[DFT-HSE06] orthorhombic magnesium silicon nitride: formation energy from the elements = -1.25 eV atom⁻¹
[r²SCAN+rVV10] triclinic W2MoO2Br11 (space group P1, triclinic): formation energy from the elements = -0.92 eV atom⁻¹
[DFT-HSE06] Mn(PF6)I (space group Imma): largest atomic magnetic moment = 4.40 μ_B, magnetization = 0.00 T, lowest energy among non-FM spin configurations, referenced to FM = -7 meV per magnetic atom
[DFT-r2SCAN] tetragonal V2OCl2 (space group I4/mmm, tetragonal): atomic volume = 18.5 A^3/atom
[r²SCANh] trigonal HfSn2O6 (space group P-31m, trigonal): calculated energy gap = 4.71 eV
[DFT-r2SCAN] hexagonal iron selenide: formation energy from the elements = -0.26 eV atom⁻¹; vs experimental value: formation enthalpy = -75 kJ/mol, or -0.39 eV/atom (NiAs type, 298 K)
[DFT-r2SCAN] orthorhombic CuGe4P3 (space group Amm2, orthorhombic): atomic volume = 20.0 A^3/atom
[r²SCAN+U] monoclinic LiCr2O4 (space group C2/c, monoclinic): largest atomic magnetic moment = 2.34 μ_B, magnetization = 0.00 T, lowest energy among non-FM spin configurations, referenced to FM = -7 meV per magnetic atom